DFT-r2SCAN predicts that La4O4STe (Cmmm, no. 65) (ε_biax = +1.6% in the (100) plane) has a unit cell dimension a of 5.685 Å, a cell length b of 13.11 Å, a lattice constant c of 5.829 Å, a density of 5.955 g cm⁻³, a mean nearest-neighbor separation of 2.605 Å and a d_min(La–first shell) of 2.380 Å.

DFT-r2SCAN gives bismuth ferrite (Pm, no. 6) (remark: not the ground state) a unit cell dimension a of 3.829 Å, a cell length b of 3.689 Å, a lattice constant c of 4.858 Å, a density of 7.587 g cm⁻³, a mean nearest-neighbor separation of 1.961 Å and an interaxial angle β in the conventional cell of 93.79 degrees. Experiment gives BiFeO3 (phase not stated) a density of 8.38 g/cm³ (ceramic, X-ray density, nominal composition, minor impurity phases present, X-ray diffraction).